wurtzite gallium(III) nitride in P6₃mc, No. 186, complex formed by a substitutional Be impurity at the Ga site and a substitutional Fe impurity at the Ga site, most stable configuration of each charge state by HSE06 (remark: a charge isn't stable at this strain; not checked against measurements) -> change in defect formation energy at +2% biaxial strain in the (001) plane for charge state +1, with the Fermi level at the VBM 357 meV, change in defect formation energy at +1% strain under uniaxial stress along [100] for charge state +1, most favorable orientation, Fermi level at the VBM 49 meV